Formula & Symmetry & Functional & EFG tensor eigenvalue V_zz for Au [×10²¹ V/m²] & Asymmetry parameter of the electric field gradient at Au \\
\hline
EuAu & Pnma, orthorhombic & r2SCAN & 12.8 & 0.74 \\